tetragonal Cu2EuKTe4 in P4mm, no. 99 by r2SCAN+rVV10 => occupied Cu 3d band centre relative to E_F -2.47 eV, 5s-projected electron count per Te site in the occupied bands 1.8, occupied Te 5s band centre relative to E_F -11.59 eV, 5p-projected electron count per Te site in the occupied bands 4.5, occupied Te 5p band centre relative to E_F -3.23 eV
monoclinic PdCuTlCl5 in C2/c, no. 15 by r2SCAN+U+rVV10 => occupied Pd 4d band centre relative to E_F -3.51 eV, 3p-projected electron count per Cl site in the occupied bands 5.4, occupied Cl 3p band centre relative to E_F -3.41 eV
orthorhombic PuCoBaS3 in Cmcm, no. 63 by DFT (r2SCAN) => occupied Pu 5f band centre relative to E_F -0.81 eV, 3p-projected electron count per S site in the occupied bands 4.8, occupied S 3p band centre relative to E_F -3.79 eV
monoclinic AgSb3S6 in P21/m, no. 11 by DFT (r2SCAN) => occupied S 3p band centre relative to E_F -2.97 eV
tetragonal GaCu2SrS4 in I-42m, no. 121 by DFT (r2SCAN) => occupied S 3p band centre relative to E_F -3.28 eV
hexagonal InY2C in P63/mmc, no. 194 by DFT (r2SCAN) => occupied C 2p band centre relative to E_F -1.57 eV
monoclinic MnCuTlTe2Se in P21/m, no. 11 by r2SCAN+rVV10 => occupied Se 4p band centre relative to E_F -3.16 eV
CsTaNiS3 in P21/m by DFT (r2SCAN) => occupied S 3p band centre relative to E_F -4.47 eV
monoclinic ScYCa2Te4 in P2/m, no. 10 by r2SCAN+rVV10 => occupied Te 5p band centre relative to E_F -4.24 eV
Y3SbTe2 in P-3m1 by r2SCAN+rVV10 => occupied Te 5s band centre relative to E_F -12.92 eV, 5p-projected electron count per Te site in the occupied bands 4.5, occupied Te 5p band centre relative to E_F -4.62 eV
orthorhombic La3PSe2 in Immm, no. 71 by r2SCAN+rVV10 => occupied Se 4p band centre relative to E_F -4.29 eV
rhombohedral InSbS2 in R-3m, no. 166 by r2SCAN+rVV10 => occupied Sb 5p band centre relative to E_F -2.83 eV, 3p-projected electron count per S site in the occupied bands 4.6, occupied S 3p band centre relative to E_F -3.38 eV
tetragonal Bi5In2Ca in I4/mmm, no. 139 by r2SCAN+rVV10 => occupied Bi 6p band centre relative to E_F -2.69 eV
Zr2CBi in R-3m by DFT (r2SCAN) => occupied Bi 6p band centre relative to E_F -3.41 eV
hexagonal SnZrScC in P63mc, no. 186 by DFT (r2SCAN) => occupied Sn 5p band centre relative to E_F -2.62 eV, 2p-projected electron count per C site in the occupied bands 3.4, occupied C 2p band centre relative to E_F -2.75 eV
monoclinic MnCuTlS3 in P21/m, no. 11 by DFT (r2SCAN) => occupied Mn 3d band centre relative to E_F -3.67 eV, 3p-projected electron count per S site in the occupied bands 4.7, occupied S 3p band centre relative to E_F -3.46 eV